First-principles data

Au5Al3 (Cmmm) | DFT (PBEsol) | N(E) within ~0.2 eV of E_F 0.234 states/eV per atom